DFT results

## dipolar dissociation (DD) channel e⁻ + ZrI₃ → I⁻ + [ZrI₂]⁺ + e⁻ (gas phase)
B2GP-PLYP-D3(BJ)//ωB97X-D3(BJ) results
remark: not checked against measurements
thermochemical threshold energy at 0 K: 7.88 eV

## pristine ruthenium (0001) substrate, surface Ru atom (bonded to 9 Ru, and to C and Si of the adsorbate; 0.1 Å above the adsorbate-free surface's top heavy atom) beside the adsorbed product of the step SiMe3* → SiMe2* + Me* (earlier: SiMe3(NMe2) dissociates at its bond to NMe2), adsorbed at a surface density of 0.99 × 10¹⁴ per cm²
r²SCAN ΔSCF on r²SCAN+rVV10 geometries results
remark: its lab check passed, but had no case like this; the product may have lower forms
core-level Ru 3d5/2 binding energy (from the Fermi level, calibrated to one measured line): 279.74 eV
core-level Ru 3d5/2 binding-energy shift (relative to the substrate's own line): -0.26 eV
initial-state part of the Ru 3d5/2 shift (relative to the substrate's own line): -0.21 eV
final-state (screening) part of the Ru 3d5/2 shift (relative to the substrate's own line): -0.05 eV

## Ir(111)-(2×2) with 0.25 ML of O in fcc sites, C atom (bonded to O, and to Ir of the surface) of intact adsorbed Mo(CO)6, adsorbed at a surface density of 0.98 × 10¹⁴ per cm²
PBEsol ΔSCF on r²SCAN+rVV10 geometries results
remark: not checked against measurements; partly dissociated, with a bond stretched by over 18%; at best metastable, as a reacted form is lower; a bond of the surface opens
core-level C 1s binding-energy shift (relative to C bonded to O and Mo in gaseous hexacarbonylmolybdenum, after adding the adsorbate-free surface's work function): -1.51 eV

## B adatom on free-standing monolayer h-BN
hybrid DFT (HSE06) results
remark: such sites, shapes and spins missed their lab check
net spin moment (charge +1): 0.0 μB
net spin moment (charge 0): 1 μB
net spin moment (charge -1): 0.0 μB

## monoclinic HfO₂, B in an interstitial position, net magnetization 1 μB (q = +2), 0 μB (q = +1), metastable geometry for q = +1
DFT (r2SCAN) results
remark: one charge is never the lowest (negative U); the host also self-traps holes; such barriers missed their lab check, and real ones can be far lower
classical capture barrier from the configuration-coordinate curves (hole capture at charge +1): 0.41 eV
Marcus capture barrier (hole capture at charge +1): 0.43 eV

## Si–O bond-breaking reaction of the SiO₂ model cluster Si(OH)₂F-OSi(OH)₃ with AcOH in water, explicit solvation by 3 further H2O, 1 mol dm⁻³ etchant, by an associative mechanism
ωB97M-V/C-PCM//B3LYP-D4 results
remark: this method missed its lab check
Gibbs energy barrier at 25 °C (largest rise from the reactants or any minimum reached first): 78.0 kJ/mol
log10 of the Eyring rate per bond in s⁻¹ (25 °C, 1 mol/L of etchant): -0.9

## reduced-density amorphous InGaZnO₄ (ρ = 5.24 g cm⁻³), O atom (bonded to 2 Ga and 2 Zn; 3.66 Å from the defect) at interstitial H (charge -1; as a hydroxyl; nearest metals Ga at 2.5 Å, Zn at 2.5 Å, In at 2.7 Å, Zn at 3.0 Å and In at 3.1 Å)
DFT (r2SCAN) results
remark: such values missed their lab check; a learned potential made the glass; it may ionize in a larger cell; metals trap two of the electrons, and in HSE06 such forms are almost never as stable as charge +1; includes a lasting rearrangement of the glass
quadrupole coupling C_Q of ¹⁷O: -3.39 MHz
field-gradient asymmetry η: 0.63

## amorphous Si₃N₄ with 4.3×10¹⁴ cm⁻² NH₂ and 4.3×10¹⁴ cm⁻² NH, tetrakis(dimethylamido)hafnium adsorbed on a full inhibitor layer of 2,2,6,6-tetramethyl-3,5-heptanedione (enol) (bound by Hthd + NH2* → C11H19O2* + NH3; 1.7 per nm²), A = 1.16 nm², P = 10 Pa
transition-state theory on ωB97M-V//r²SCAN+rVV10 results
remark: not checked against measurements; one patch of a glass that a learned potential made; the slab has a lower form; with estimated vibrations
log10 of the equilibrium fractional coverage by the intact molecule, ignoring reactions (250 °C): -8.5

## gas-phase dissociation AlMe2I⁺ → AlMeI⁺ + CH3
ωB97M-V//ωB97X-D3(BJ) results
remark: not checked against measurements
dissociation energy at 0 K: 1.19 eV

## 4H-SiC(0001), with one H on each top Si atom, band of the skeletal bend at Mo bonded to Cl, two O and Si (mixed with the Mo-Cl stretch of Cl bonded to Mo; one mode per cell) at the reacting site after the step Si-H* + MoO2Cl2 → Si-MoO2Cl* + HCl, 1.0 nm² cell
rev-vdW-DF2 results
remark: not checked against measurements; the product may have lower forms
infrared intensity (per cell, field normal to the surface): 3.2 km/mol

## *CHNH → *CH + *NH on the Al-terminated (100) facet of RuAl
RPBE//rev-vdW-DF2 results
remark: not checked against measurements
reaction energy (each species adsorbed separately): 0.65 eV

## Si(110) slab with H atoms on the remaining surface sites, cell's unreacted Si-H bonds (7, held in place) around the step SiHCl3(g) → SiHCl2* + Cl* (at two bonded surface atoms (bare Si and bare Si)), cell covering 1.3 square nanometres
PBEsol Born charges results
remark: not checked against measurements; the product may have lower forms; rough, from few k-points
summed infrared intensity of their stretches (after the step, field normal to the surface): 32 km/mol

## SrOs₂P₂ in I4/mmm, #139, r2SCAN-relaxed structure
DFT (r2SCAN) results
product ρλ of resistivity and mean free path (constant mean free path, along a): 18.2 ×10⁻¹⁶ Ω m²
product ρλ of resistivity and mean free path (constant mean free path, along c): 25.4 ×10⁻¹⁶ Ω m²
product ρλ of resistivity and mean free path (constant mean free path, from the conductivity's mean over directions): 20.1 ×10⁻¹⁶ Ω m²

## AlH₂–N(CH₃)₂ bond cleavage in adsorbed AlH₂(N(CH₃)₂), leaving AlH₂* and N(CH₃)₂*, on the Al/Sc-terminated (111) surface of Al₃Sc
harmonic transition-state theory on RPBE//rev-vdW-DF2 results
log10 of the forward rate constant in s⁻¹ (200 °C): 4.6
log10 of the forward rate constant in s⁻¹ (300 °C): 6.1
log10 of the forward rate constant in s⁻¹ (400 °C): 7.2
log10 of the backward rate constant in s⁻¹ (300 °C, per site at unit coverages): 7.9
log10 of the reaction probability per collision from the gas (300 °C): -2.8

## Sc-doped wurtzite AlN with Sc on 33.3% of cation sites, (0001) growth plane, 0% biaxial strain, one quasi-random Al₃₂Sc₁₆N₄₈ simulation cell, free of domain walls
DFT (r2SCAN) results
remark: not checked against measurements
elastic constant C11: 313 GPa
elastic constant C12: 148 GPa
elastic constant C13: 132 GPa
elastic constant C33: 213 GPa
elastic constant C44: 103 GPa

## cubic Y₂O₃ in Ia3̄, #206, H in an interstitial position complexed with substitutional Si on the Y site, most stable geometry for each charge state
DD-r²SCAN results
remark: not checked against measurements
relaxation volume (charge 0): 0.9 Å³
slope of the formation energy with tensile biaxial strain in the (001) plane (charge 0): -8 meV/%
slope of the formation energy with tensile strain under uniaxial stress along [110] (charge 0, minimum over orientations): -31 meV/%
slope of the formation energy with tensile strain under uniaxial stress along [110] (charge 0, maximum over orientations): 24 meV/%

## the gas-phase dissociative ionization e⁻ + C2F3Br → C2F3 + Br⁺ + 2 e⁻, parent molecule: bromotrifluoroethylene
r²SCAN-D4//ωB97X-D3(BJ) results
thermochemical threshold energy at 0 K: 15.22 eV

## N_O defect in a-In-Ga-Zn-O with a cation ratio of In:Ga:Zn = 2:1:2, original O-site coordination: 1 Zn + 3 In at 1.96, 2.10, 2.18 and 2.33 Å, respectively
hybrid DFT (HSE06) results
remark: a learned potential made the glass; not checked against measurements, and a related check on crystals missed; one site in one model; may include the glass's own relaxation; includes a lasting rearrangement of the glass
transition level above valence band (+1/-1): 2.10 eV

## amorphous SiO₂ with one OH group per six Si atoms (Si₃₆O₇₅H₆ model), one Ar atom
transition-state theory on rev-vdW-DF2 on r²SCAN+rVV10 geometries results
remark: not checked against measurements; the glass is a bond-switching model; uncertain by an order of magnitude or more; a real film may be far more permeable
log10 of the permeability in mol/(m s Pa) (dilute gas, 25 °C, median over 5 cells): -31.0
log10 of the permeability in mol/(m s Pa) (dilute gas, 200 °C, median over 5 cells): -24.8
log10 of the permeability in mol/(m s Pa) (dilute gas, 400 °C, median over 5 cells): -21.6

## Yb-doped wurtzite GaN with Yb on 25% of cation sites, fully relaxed, single Ga₃₆Yb₁₂N₄₈ SQS, single domain
DFT (PBEsol) results
remark: the same calculation in r2SCAN+rVV10 missed its lab check
piezoelectric constant d33: 10.9 pm/V
piezoelectric constant d31: -4.6 pm/V
piezoelectric constant d15: -4.2 pm/V
piezoelectric constant d33,f of a clamped film (along c): 6.50 pm/V

## MoO₂Cl₂ + HI → MoO(OH)Cl₂I (addition, gas phase)
transition-state theory with Eckart tunneling on CCSD(T)//ωB97X-D3(BJ) results
remark: not checked against measurements; may be far slower at low pressure; its basis overbinds saddles with such heavy atoms, so the barrier is probably too low
log10 of the rate constant in cm³ molecule⁻¹ s⁻¹ (100 °C, high-pressure limit): -23.2
log10 of the rate constant in cm³ molecule⁻¹ s⁻¹ (200 °C, high-pressure limit): -21.2
log10 of the rate constant in cm³ molecule⁻¹ s⁻¹ (300 °C, high-pressure limit): -19.8
log10 of the rate constant in cm³ molecule⁻¹ s⁻¹ (400 °C, high-pressure limit): -18.9

## Mo(110) with half a monolayer of O adsorbed at three-fold hollows in a (2×1) pattern, O atom (in C4H10AlO; bonded to C and Al, and to Mo of the surface) of reacted AlMe2(OiPr) (split into C4H10AlO (on Mo and O) and CH3 (on Mo)), adsorbed at a surface density of 0.89 × 10¹⁴ per cm²
RPBE ΔSCF on r²SCAN+rVV10 geometries results
remark: not checked against measurements; other products may be lower
core-level O 1s binding-energy shift (relative to O bonded to C and Al in gaseous AlMe2(OiPr), after adding the adsorbate-free surface's work function): -0.12 eV

## a free-standing (110) film of 12 cation layers cut from cubic (fluorite, Fm-3m) CeO2, bare
one-shot HSE06 on r²SCAN+rVV10 orbitals and geometries results
remark: not checked against measurements; one-shot gaps come out too wide in this compound; the k-mesh can miss a band edge
electron affinity (mean of both faces): 1.60 eV
computed band gap (counting any surface states): 4.07 eV

## aqueous [V(OH)2(H2O)4]⁺, octahedral, triplet
B3LYP-D4/C-PCM with 12 explicit outer waters results
mean bond length from V to hydroxide: 1.897 Å
mean bond length from V to water: 2.126 Å
mean number of hydrogen bonds donated to the outer waters: 8.7
mean number of hydrogen bonds accepted from the outer waters: 4.3